Simulation summary

At the kinetic Monte Carlo on PET-MAD (a learned potential) level, oxygen adsorbed on Ru(0001) after dosing 1000 L O2 at 400 K shows an oxygen coverage θO of 0.86 ML.
According to kinetic Monte Carlo on r²SCAN (VASP), oxygen adsorbed on Ir(111) after dosing 30 L O2 at 300 K has an oxygen coverage θO of 0.42 ML.